Within HSE06 on r2SCAN+rVV10 geometries, rutile TiO2–SnO2 with (100) superlattice ordering (3:1 cation layers per repeat, no external stress) (remark: not checked against measurements) is found to have an energy relative to 0.75 rutile TiO2 + 0.25 rutile SnO2 of 47.3 meV per formula unit.